DFT-HSE06 run on V_C near SiO2/4H-SiC on the polar (0001) and (000-1) faces, 3.1 Å into the 4H-SiC from interface 2, the C face, (000-1), of 4H-SiC against SiO2, at a site bonded to 4 Si (remark: one site in one model) finished: total spin magnetic moment (q = +1) = 1 μB, shortest Si···Si separation across the vacancy, charge state +1 = 3.03 Å, peak single-atom spin from Hirshfeld population analysis, on Si, in the +1 charge state = 0.44 μB
PBE0-D3(BJ) run on gaseous GeCl(OH)3 finished: magnitude of the dipole moment = 1.04 D, HOMO level = -9.38 eV, calculated HOMO–LUMO gap = 8.26 eV, ZPE correction to the electronic energy = 111.8 kJ mol⁻¹, S⦵(298 K) = 369 J/(mol K), harmonic wavenumber of the strongest infrared band = 943 cm-1
r2SCAN+rVV10 run on perovskite SrTiO3, (001) film clamped to the lattice of SrMoO3, space group Ima2, pseudocubic axes a ≤ b (remark: not checked against measurements; omits the quantum motion that keeps real SrTiO3 non-polar) finished: average polar displacement of Ti along a = 0.104 Å, mean polar displacement Δ_Ti along b = 0.104 Å, average polar shift of Ti in the c direction = 0.000 Å
r2SCAN-D4//ωB97X-D3(BJ) run on gas-phase dissociative electron attachment e⁻ + AlCpH2 → AlCpH + H⁻ (remark: not checked against measurements) finished: thermodynamic energy threshold E_thr at 0 K = 2.50 eV
DFT-r2SCAN run on amorphous oxide of In and Ga in the atomic ratio 2:1, O atom (bonded to 4 In at 2.12 to 2.45 Å), defect-free, quenched sample 1 (remark: such values missed their lab check; a learned potential made the glass) finished: C_Q (e²qQ/h) of ¹⁷O = 3.19 MHz, electric field gradient asymmetry parameter = 0.30
ωB97M-V//ωB97X-D3(BJ) run on gas-phase EI fragmentation pathway CoH(CO)3 + e⁻ → [CoH(CO)2]⁺ + CO + 2e⁻ (remark: not checked against measurements; unsure, as CCSD(T) disagrees) finished: thermodynamic energy threshold E_thr at 0 K = 8.54 eV
harmonic transition-state theory on RPBE//rev-vdW-DF2 run on the reaction Si(CH3)(N(C(CH3)(NCH3))(CH3))* → SiN(C(CH3)(NCH3))(CH3)* + CH3* on Co(0001) finished: base-10 logarithm of the forward reaction rate constant in s⁻¹ at 200 °C = 0.6, base-10 logarithm of the forward reaction rate constant in s⁻¹ at 300 °C = 2.8, base-10 logarithm of the forward reaction rate constant in s⁻¹ at 400 °C = 4.3, log10 of the site-normalized backward rate constant in s⁻¹ at unit coverages, 300 °C = 3.8
DFT-PBEsol run on Si(001)-(2×1) slab with the remaining surface sites passivated by hydrogen, band of the Ge-H stretch of GeH bonded to Ge and Si (one mode per cell) at the reacting site after the step GeH3* → GeH* + H2(g) (at the two atoms of one dimer (Ge-GeH3 and Ge-H)), 2.4 nm² cell (remark: the product may have lower forms) finished: ν̃_harm = 1690 cm-1
RPBE//r2SCAN+rVV10 run on α-cristobalite SiO2(101) surface with 4.9 single silanols/nm², etch step (*CH2)(*O)2SiF + H2O(g) → (*CH2)(*O)SiF(OH) + *OH (H2O breaking the Si-O back bond; CH2 in place of one of the site's O neighbours), 1.63 nm² cell (remark: r2SCAN+rVV10 missed its lab check on barriers; a higher saddle may lie on the way) finished: intrinsic activation barrier (referenced to the adsorbed reactants) = 1.87 eV, ΔE‡ measured from the separated reactants = 1.53 eV, energy barrier for the reverse reaction = 1.19 eV
r2SCAN on HSE06 geometries run on InGaZnO4 (space group P2/m), Fe-for-Ga substitution, Ga and Zn ordered in rows, charge +1, spin 2, about Cs symmetry, nucleus: In with 6 O at 2.13 to 2.33 Å, 3.66 Å from the atom with the most spin, mean of 2 alike (remark: the isotropic part lacks core polarization) finished: isotropic part of the ¹¹⁵In hyperfine interaction = 3.66 MHz, ¹¹⁵In anisotropic HF coupling A_aniso (A∥ = A_iso + 2A_aniso) = 0.83 MHz
r2SCAN+rVV10//rev-vdW-DF2 run on Ru(CH3CH(CH2)CH3)F4* + H* → RuF4* + CH3CH(CH3)CH3* on the Al-terminated RuAl(100) surface (remark: the same calculation in rev-vdW-DF2 missed its lab check; the saddle is only one stage's, and another may be higher; a much lower path may exist; DFT didn't follow the whole path) finished: reaction barrier referenced to the separately adsorbed reactants = 1.07 eV
DD-r2SCAN run on monoclinic ZrO2 (space group P21/c), Ru-for-Zr substitution, net spin 1 μB at charge -3 and 0 μB at charge -4, in a metastable form at charge -3 (remark: one charge is never the lowest (negative U); a lower electronic state was found; the carrier changes its orbital on the way; one vibration describes it poorly; the host also self-traps holes; such barriers missed their lab check, and real ones can be far lower) finished: Marcus barrier for valence-band hole capture by the -4 charge state = 1.75 eV
DD-RSH-CAM run on 3C-SiC (space group F-43m), Cu-for-C substitution (remark: a further charge may be stable; a lower state may be missing; this method missed its lab check) finished: lower limit of the stable charge states = 0.00 e
HSE06 ΔSCF on r2SCAN geometries run on C-type Sc2O3, F-for-O substitution, charge +1, atom: O with 4 Sc at 2.02 to 2.18 Å, 4.2 Å from the defect (remark: such values missed their lab check) finished: O 1s XPS chemical shift relative to the defect-free host = 0.44 eV
r2SCAN+SOC run on Rh (space group Fm-3m), r2SCAN structure finished: ballistic conductance per unit area across the (001) plane = 2.31 ×10¹⁵ S/m², ballistic conductance per unit area across the (110) plane = 2.26 ×10¹⁵ S/m², ballistic conductance per unit area across the (111) plane = 2.15 ×10¹⁵ S/m²
RPBE-D3//r2SCAN+rVV10 run on trimethyl(pyrrolidino)silane adsorbed on amorphous HfO2 with 6.7 OH per nm², coverage 0.84 per nm², intact (remark: not checked against measurements; one small patch, and a learned potential made the glass) finished: adsorption energy, defined as E(adsorbate/surface) − E(surface) − E(free adsorbate) = -1.18 eV
r2SCAN+rVV10//rev-vdW-DF2 run on decomposition of (CH3)3CNH2* into (CH3)3CNH* and H* over the Mo/Si-terminated (110) facet of MoSi2 in its tetragonal phase (remark: not checked against measurements) finished: reaction energy for separately adsorbed reactants and products = 0.18 eV
DFT-r2SCAN run on non-crystalline In–Ga–Zn oxide with [In]:[Ga]:[Zn] = 1:2:1, O vacancy (charge +1; the missing O was bonded to 1 In, 1 Ga and 1 Zn; nearest metals Ga at 1.9 Å, Zn at 2.0 Å, In at 2.9 Å, Ga at 3.1 Å and Ga at 3.2 Å) (remark: not checked against measurements; a learned potential made the glass; this form is never the stable one in HSE06) finished: second-moment width √M2 of the full In, Ga and H ESR hyperfine envelope = 91.8 mT, second-moment width √M2 of the full In, Ga and H ESR hyperfine envelope omitting the nucleus with the largest share of M2 = 7.9 mT, spin participation number divided by the number of atoms in the cell (N ≈ 170) = 0.032
r2SCAN-D4//ωB97X-D3(BJ) run on gaseous ReO2(OMe), name: methoxodioxorhenium (remark: not checked against measurements) finished: vertical IP = 8.97 eV, adiabatic ionization energy = 8.77 eV, vertical electron affinity = 0.92 eV, adiabatic electron affinity = 1.57 eV, first VDE of the corresponding monoanion = 2.11 eV
PBEsol on HSE06 geometries run on wurtzite GaN, interstitial Ti, charge +3, spin 1/2, about Cs symmetry, nucleus: Ga with 4 N at 1.83 to 2.21 Å, 1 Ti at 2.46 Å and 3 Ga at 2.63 to 2.72 Å, 2.46 Å from the atom with the most spin finished: ⁶⁹Ga quadrupole coupling constant = -54.8 MHz, ∫(ρ↑ − ρ↓) dV over the atom's Voronoi cell = 0.048 electrons
PBE0-D3(BJ) on r2SCAN+rVV10 geometries run on amorphous carbon-doped silicon oxide (SiCOH) with a methyl/Si molar ratio of unity (represented by Si22C22O33H66), one CO2 molecule (remark: not checked against measurements; the glass is a bond-switching model; in some cells a lower path may be missing, or one of the path's saddles is unconfirmed, so the barrier may be too low, or the gas only turns or shifts at the saddle) finished: median permeation activation energy EP (5 cells, maximum along the most favorable pathway through the glass, measured from the free gas) = 0.10 eV, 5-cell median of the bottleneck energy on the easiest diffusion path through the glass, relative to the most stable site = 0.44 eV
rev-vdW-DF2 run on chd adsorbed on Ru(0001) precovered with 1.9 C6H6 per nm², 1.59 nm² cell, chd: 1,3-cyclohexadiene (remark: this method missed its lab check on clean surfaces) finished: energy of adsorption (negative = exothermic) = -1.80 eV
ωB97M-V/SMD//B3LYP-D4 with no outer waters run on monoanion [Te(C3H2O4)(OH)5]⁻ in water solution, octahedral, singlet, ligand bound by 1 carboxyl O; ligand, in any protonation state: malonate finished: HOMO energy = -9.853 eV, ε_LUMO (orbital may be diffuse) = -0.581 eV, implicit solvation energy = -302.6 kJ mol⁻¹, dipole moment relative to the centre of mass = 17.71 D
r2SCAN on HSE06 geometries run on bixbyite In2O3, O self-interstitial, charge +1, spin 1/2, about C1 symmetry, nucleus: O with 1 O at 1.32 Å and 2 In at 2.18 to 2.32 Å, part of the defect and with the most spin (remark: in a test radical the isotropic part was over 25% off the all-electron value) finished: ¹⁷O A_iso = -71.0 MHz, ¹⁷O dipolar hyperfine coupling T (A∥ = a_iso + 2T) = -90.9 MHz